PtPb (P63/mmc), r2SCAN structure; HSE; v_F (Fermi-surface average): 11.8 ×10⁵ m/s
amorphous indium gallium zinc oxide with an atomic ratio of In:Ga:Zn = 2:2:1, In atom (with a share of the trapped electrons; neighbours O at 2.11, 2.17 and 2.19 Å; nearest metal In at 2.91 Å; 3.69 Å from the defect) at interstitial H (charge -1; as a hydroxyl; nearest metals Zn at 2.5 Å, Ga at 2.5 Å, In at 2.8 Å, Zn at 2.8 Å and In at 3.0 Å); r²SCAN (remark: such values missed their lab check, which had only other elements; a learned potential made the glass; metals trap two of the electrons, and in HSE06 such forms are almost never as stable as charge +1); quadrupole coupling constant C_Q of ¹¹⁵In: 266 MHz; quadrupolar asymmetry parameter η_Q: 0.34
gaseous bis(dimethylamino)dimethylsilane (SiMe2(NMe2)2), C atom (bonded to 3 H and N; one of 4 alike), isolated molecule; HSE06 ΔSCF on r2SCAN+rVV10 geometries; C 1s binding energy (referenced to the vacuum level, calibrated to one measured line): 291.01 eV; carbon 1s core-electron binding energy shift (ΔCEBE) from C bonded to 4 H in gaseous CH4: 0.17 eV
bare (10-10)-oriented β-Si3N4 surface, Hf atom (in Cl2Hf; bonded to 2 Cl, and to 3 N of the surface) of reacted HfCl4 (split into Cl2Hf (on N and Si) and 2 × Cl (on Si)), coverage 0.76 per nm²; r2SCAN+rVV10 (remark: other products may be lower); distance from Hf to its nearest bonded Cl neighbour: 2.32 angstrom; d_max(Hf–Cl): 2.73 angstrom; closest Hf–N contact distance to the surface: 2.00 angstrom; longest adsorbate–surface Hf–N bond: 2.35 angstrom; height relative to the topmost heavy atom of the surface before adsorption: 1.4 angstrom
solid Ti2(C3H9NSi)2(C5H4Me)2Cl2 (C3H9NSi has SMILES C[Si](C)(C)[N-2]), molecular crystal, space group P-421c, 4 formula units per primitive cell; rev-vdW-DF2; ρ: 1.374 g/cm^3; lattice constant a: 13.366 Å; lattice constant c: 13.512 Å
the gas-phase reaction PCl2Br → PCl2 + Br; a collision-limit estimate on ωB97M-V//PBE0-D3(BJ) (remark: not checked against measurements); maximum possible log10 k∞ at 200 °C, k∞ in s⁻¹: -11.1; maximum possible log10 k∞ at 300 °C, k∞ in s⁻¹: -6.3; maximum possible log10 k∞ at 400 °C, k∞ in s⁻¹: -3.0
gas-phase dissociative ionization e⁻ + SiEtCl2 → SiCl2⁺ + C2H5 + 2 e⁻; r2SCAN-D4//ωB97X-D3(BJ) (remark: not checked against measurements); thermodynamic threshold (T = 0 K): 11.28 eV
wurtzite Al0.67Sc0.33N(0001) thin-film capacitor with its top and bottom Al(111) electrodes shorted together, 8 cation planes thick, ordered alloy with zigzag chains of the rarer cation, fcc Al strained to fit the film, abrupt single-domain model, with 1/3 N removed for each outermost cation at its top interface, polarized toward the top interface; LDA on r2SCAN+rVV10 geometries (remark: the same calculation in HSE06 missed its lab check; an electrode reconstructed; a band edge may be pinned at the Fermi level); electron barrier Φ_e at the interface with negative bound polarization charge: 0.59 eV; electron injection barrier at the electrode to which the polarization points: 0.25 eV; hole Schottky barrier height with polarization pointing away from the interface: 2.10 eV; p-type SBH (polarization into the interface): 2.43 eV
t-phase ZrO2 (space group P42/nmc) with 12.5 cation% Ti, stress-free, one quasi-random Zr28Ti4O64 cell; LDA (remark: not checked against measurements); calculated bandgap (counting any defect levels): 3.06 eV
germanium (100) surface (2×1) whose dimers each carry one hydrogen atom and one OH group, with all the groups on the same side of the row, C atom (in C9H24HfN3; bonded to 3 H and N; one of 3 alike) of the adsorbed product of the step O-H* + Hf(NEtMe)4 → O-Hf(NEtMe)3* + HNEtMe, coverage 0.78 per nm²; PBEsol ΔSCF on r2SCAN+rVV10 geometries (remark: its lab check passed, but had no case like this; the product may have lower forms); E_B(C 1s) (adsorbate-free surface E_vac = 0, calibrated to one experimental line): 290.41 eV
SiH3 adlayer on Si-terminated CoSi2(111), 1.12 nm² cell; rev-vdW-DF2; work function at an adsorbate density of 0.9 nm⁻²: 5.24 eV; mean atoms-in-molecules (Bader) net charge per adsorbate at 0.9 per square nanometre: 0.03 e; work function at an adsorbate density of 1.8 nm⁻²: 5.29 eV; mean atoms-in-molecules (Bader) net charge per adsorbate at 1.8 per square nanometre: 0.04 e; work function at an adsorbate density of 2.7 nm⁻²: 5.06 eV; mean atoms-in-molecules (Bader) net charge per adsorbate at 2.7 per square nanometre: -0.02 e
gas-phase reaction Ir(allyl)(CO)2 + H2 → IrH(CO)2 + propene; ωB97M-V//PBE0-D3(BJ) (remark: not checked against measurements); ΔH(298 K) of reaction: 126.4 kJ mol⁻¹; ΔG_r at 298 K and 1 bar: 104 kJ mol⁻¹; ΔG_r at 500 K and 1 bar: 89 kJ mol⁻¹; ΔG_r at 700 K and 1 bar: 75 kJ mol⁻¹
a free-standing (100) film of 6 cation layers cut from polar orthorhombic (Pca21) Hf0.5Zr0.5O2, polar axis c, Hf and Zr in alternate planes, with 3 H2O taken up on each face per 26 Å² cell; HSE06 on r2SCAN+rVV10 geometries (remark: not checked against measurements; some molecules are loosely bound and turn easily; sensitive to the arrangement of H); vacuum level difference between the polar faces (positive minus negative): -1.33 eV; change in ionization potential relative to the bare film (from the bulk VBM, averaged over both surfaces): -1.97 eV
wurtzite AlN co-doped with Mg (16.7% of cation sites) and Si (16.7% of cation sites), (0001) film at 0% biaxial strain, one quasi-random Al32Mg8Si8N48 cell, single domain; r2SCAN+rVV10 (remark: not checked against measurements); elastic modulus C11: 375 GPa; elastic modulus C12: 133 GPa; elastic modulus C13: 105 GPa; elastic modulus C33: 348 GPa; elastic modulus C44: 114 GPa
bare Ru(0001), reaction C5H5* → C5H4* + H* (ligand's decomposition on a metal; following CpH → C5H5* + H), 1.01 nm² cell; transition-state theory on r2SCAN+rVV10; log10 of the rate constant in s⁻¹ at 100 °C: 2.5; log10 of the rate constant in s⁻¹ at 200 °C: 4.7; log10 of the rate constant in s⁻¹ at 300 °C: 6.2; log10 of the rate constant in s⁻¹ at 400 °C: 7.2
TiSi2 (Cmcm, No. 63), H_i defect, most stable site, H taken from H2 gas; r2SCAN+rVV10 on rescaled r2SCAN geometries (remark: not checked against measurements); heat of solution without zero-point correction: 1.10 eV; ΔE_sol (with r2SCAN ZPE correction): 1.16 eV
Σ7 (321)[-111] symmetric tilt grain boundary in rock-salt MgO; HSE (remark: not checked against measurements); ideal work of separation: 1.94 J/m^2
B at the Σ3 symmetric tilt GB (coherent twin, plane (112), axis [1-10]) in bcc Mo, interstitial, 8.22 solute atoms per nm²; r²SCAN; minimum B-Mo distance: 2.10 angstrom; boron solute charge by Bader partitioning: -1.02 e; solute-induced expansion normal to the boundary (relative to the clean boundary): 0.45 angstrom
RhSi (P213), free-standing 0.59 nm diameter [100] nanowire, 10 atoms per repeat, as Rh5Si5; PBEsol on rescaled r2SCAN geometries (remark: partly reconstructed from the ideal cut); Fermi-level DOS per atom: 0.101 states/(eV atom)
interstitial H in amorphous InGaZnO4 (cooling rate of 270 × 10¹² K/s), charge -1, as a hydroxyl whose O is bonded to Zn at 2.01 Å, Zn at 2.06 Å, In at 2.34 Å, with the next O 2.54 Å from H; r²SCAN (remark: a learned potential made the glass; this method's wavenumbers just missed their lab check); ω(O-H), harmonic stretch: 3694 cm-1; bond length d(O-H): 0.968 angstrom; Bader charge on H: 0.59 e
HCl adsorbed on hydroxylated monoclinic ZrO2(001), with 7.5 bridging OH per nm², coverage 0.93 per nm², intact; r2SCAN+rVV10 (remark: at best metastable, as a reacted form is lower in r2SCAN+rVV10); net Bader charge of the adsorbate: -0.03 e; ΔE_vac on adsorption: 0.17 eV
zinc blende Ge0.5Si0.5, O_Ge defect, ordered model, neutral, O relaxed off the site, like an interstitial beside a vacancy; GGA-PBEsol (remark: from a small supercell, whose images affect the defect strongly; sensitive to a small gap between the defect's levels); minimum principal value of the onsite force-constant tensor Φ_ii of the oxygen atom: 2.2 eV/Å²; intermediate principal value of the onsite force-constant tensor Φ_ii of the oxygen atom: 4.2 eV/Å²; on-site IFC of O (stiffest axis): 32.3 eV/Å²
perovskite SrTiO3, (110) film at -1% biaxial strain, space group Imm2, pseudocubic axes a ≤ b, single domain at 0 K and fixed strain; r2SCAN+rVV10 with PBEsol's Born charges and ε∞ (remark: this method missed its lab check; a very soft mode makes the permittivity uncertain normal to the film; functionals disagree over twofold along one direction; functionals disagree on whether it's polar; the cell is polar, so this may be a frozen ferroelectric's response; omits the quantum motion that keeps real SrTiO3 non-polar); ⟨ε_s⟩: 730; through-thickness static relative permittivity: 1030; static dielectric constant ε_0 in the a direction: 950; b-axis static k value: 960; static dielectric tensor component ε_cc: 271
the gas-phase reaction Rh(hfac)(CO)2 → Rh(CO)2 + hfac, hfac: hexafluoroacetylacetonate; a collision-limit estimate on CCSD(T)//PBE0-D3(BJ) with Lindemann falloff (remark: not checked against measurements); log k upper limit (base 10, k in s⁻¹) at 300 °C and 100 Pa N2: -18.6
wurtzite Al0.75Sc0.25N alloyed with B at 8.33% of the cation sites, (0001) film at -3% biaxial strain, one quasi-random Al32Sc12B4N48 cell; GGA-PBEsol (remark: not checked against measurements); open-circuit longitudinal sound velocity along the c axis: 9.59 km/s
Pt(acac) adsorbed on Si-terminated PtSi(011) (axes b < a < c), acac: acetylacetonate; RPBE//rev-vdW-DF2 (remark: the same calculation in rev-vdW-DF2 missed its lab check); reaction energy to form it from solid platinum and gaseous CH4, H2O and H2: 5.40 eV
gas-phase dissociation AlMe2(nPr) → AlMe(nPr) + CH3; PBE0-D3(BJ)//ωB97X-D3(BJ) (remark: not checked against measurements); 0 K bond dissociation energy: 3.39 eV
Ge(GeH3)3-GeH3 + HO2⁻ reaction (aqueous Ge-Ge oxidation, cluster model of Ge), 3 further explicit waters, etchant at 1 mol/L, an alternative to the lowest path found, one-step oxidation; LC-ωPBE-D3(BJ)/SMD//B3LYP-D4 (remark: this method missed its lab check; ωB97M-V's barriers for Ge and SiGe are far above those from measured etch rates); ΔG‡(25 °C, largest rise from reactants or any earlier minimum): 149.0 kJ mol⁻¹
the gas-phase reaction ZnMe(OSiH3) → Zn(OSiH3) + Me; PBE0-D3(BJ); Zn-L bond length in the reactant (L = leaving ligand, bound through C): 1.900 angstrom; cumulative Wiberg-Mayer bond order of the leaving ligand to the remaining fragment: 0.70; relaxed force constant of the cleaved bond, before cleavage: 249 N/m; net Bader charge on the leaving group in the reactant: -0.32 e; electronic dissociation energy to frozen fragments: 360 kJ mol⁻¹
planar-constrained hexagonal h-AlN with 8.33% of the cations replaced by Lu, stress-free, one quasi-random Al44Lu4N48 cell; GGA-PBEsol (remark: not checked against measurements); energy referenced to the wurtzite polymorph: 164.6 meV per formula unit
non-crystalline HfO2 with 6.7 surface OH groups per square nanometer, inhibitor layer of pentanenitrile (bound by BuCN + H* → C5H10N*), 1.19 nm² cell; ωB97M-V//r2SCAN+rVV10 (remark: r2SCAN+rVV10 missed its lab check on layers' densities and losses; one patch of a glass that a learned potential made; this layer may not form); reaction energy per added molecule from 0 to 0.8 per nm²: -1.27 eV; reaction energy per added molecule from 0.8 to 1.7 per nm²: -1.44 eV; reaction energy per added molecule from 1.7 to 2.5 per nm²: -1.20 eV; reaction energy per added molecule from 2.5 to 3.3 per nm²: -1.22 eV; reaction energy per added molecule from 3.3 to 4.2 per nm²: -0.74 eV
Ti on free-standing pristine 1L 1H-MoS2 under +4% biaxial strain (tensile); RPBE on r2SCAN+rVV10 geometries (remark: the same calculation in r2SCAN+rVV10 missed its lab check; may not be converged); E_bind at the most favourable binding site, free-atom reference, positive when bound: 2.28 eV; saddle-point energy for passing through, measured from the free-atom limit: -1.43 eV